Simulation summary

Al(acac)* → Al* + acac* on the Rh(211) surface, acac: acetylacetonate / optB88-vdW//rev-vdW-DF2 (remark: this method puts whole depositions too far uphill) / reaction energy with each species adsorbed separately: 0.82 eV
bare a-InGaZnO<sub>4</sub>, O atom (bonded to Mo) of intact adsorbed MoO2Cl2, coverage 0.86 per nm² / r²SCAN ΔSCF on r²SCAN+rVV10 geometries (remark: not checked against measurements; one small patch, and a learned potential made the glass; partly dissociated, with a bond stretched by over 18%; at best metastable, as a reacted form is lower) / O 1s initial-state shift vs. Mo-bound O in MoO<sub>2</sub>Cl<sub>2</sub>(g): 0.38 eV
cubic In<sub>2</sub>O<sub>3</sub>, Li atom occupying an In lattice site, on the In site with 6 O neighbours at a mean 2.19 Å, net spin 1 μB at charge -1 and 0 μB at charge -2 / HSE06 (remark: one charge is never the lowest (negative U)) / ε(-/2-) − E<sub>v</sub>: 1.38 eV / E<sub>c</sub> − ε(-/2-): 1.22 eV
gaseous NiFCl, name: chlorofluoronickel / ωB97M-V without VV10//ωB97X-D3(BJ) (remark: not checked against measurements) / orientationally averaged static electronic polarizability: 5.74 Å^3
Cu (111), bare, reaction Hhfac → C5HF6O2* + H* (by C-H scission; Hhfac = hexafluoroacetylacetone (enol)), 0.88 nm² cell / r²SCAN+rVV10 / Bader partial charge on the reacting Cu atom in the transition-state structure: 0.16 e / Bader partial charge on the reacting C atom in the transition-state structure: -0.20 e / Bader partial charge on the reacting H atom in the transition-state structure: -0.09 e
hexagonal Au<sub>2</sub>Nb in #191, r2SCAN structure / r²SCAN + spin-orbit coupling + Boltzmann transport with a constant mean free path (remark: the same calculation in r2SCAN missed its lab check; the lattice has imaginary phonons at 295 K in one or more functionals; so anisotropic that a polycrystal's value can lie far from the mean) / apparent carrier concentration from the magnitude of the mean Hall coefficient at 295 K: 2.02 ×10²² cm⁻³ / Hall mobility per nm of mean free path at 295 K: 1.76 cm²/Vs
amorphous Si<sub>3</sub>N<sub>4</sub> with 4.3 NH<sub>2</sub> and 4.3 NH per 100 Å² of surface, MoCl5 adsorbed on a full inhibitor layer of pivalic acid (bound by tBuCOOH + NH2* → C5H9O2* + NH3; 3.4 per nm²), less one molecule per cell,, 1.16 nm² cell / optB88-vdW//r²SCAN+rVV10 (remark: not checked against measurements; one patch of a glass that a learned potential made; the slab has a lower form) / molecular adsorption energy, E(surface + molecule) − E(surface) − E(molecule): -1.30 eV
a 6-atom Co cluster on bare TaC(100), unreacted with the surface / RPBE (remark: the same calculation in r2SCAN+rVV10 missed its lab check; a larger cell may hold a lower, longer shape; the program warned about an electronic state) / energy of the heaped or upright form less the flat-lying form: -0.45 eV
O(2×2)/Ru(0001) surface with hcp-site O at 1/4 ML coverage, surface Ru atom (bonded to 9 Ru, and to C of the adsorbate; 1.1 Å below the adsorbate-free surface's top heavy atom) beside reacted COS (split into CO (on Ru) and S (on Ru)), coverage 0.99 per nm² / r²SCAN+rVV10 (remark: other products may be lower) / lower end of the Ru–Ru bond-length range: 2.64 Å / length of the longest ruthenium–ruthenium bond: 2.73 Å / Ru–C bond length to the adsorbate: 1.89 Å
bare α-Al2O3(0001), reaction InMe3 → InMe2* + Me* (dissociative adsorption), 1.37 nm² cell / r²SCAN+rVV10 (remark: not checked against measurements; other bonds change too) / reaction energy relative to the separated reactants: -2.72 eV
gas-phase reaction MgCp(vinyl) → MgCp + vinyl / ωB97M(2)//PBE0-D3(BJ) (remark: not checked against measurements) / bond dissociation enthalpy at 298 K: 297.8 kJ/mol
Ir-on-Ir(111) thermal ALD with an Ir(EtCp)(1,3-cyclohexadiene) half-cycle followed by the H<sub>2</sub>O half-cycle, doses: 10 Pa for 2 s then 100 Pa for 10 s, with 5 s purges, chd: 1,3-cyclohexadiene / a mean-field microkinetic model on optB88-vdW//rev-vdW-DF2 (worse than guessing on published processes) (remark: this model missed its lab check; the model has no sink for the precursor's carbon, so any that stays limits growth) / minimum ALD-window substrate temperature (50–400 °C scanned): 350 °C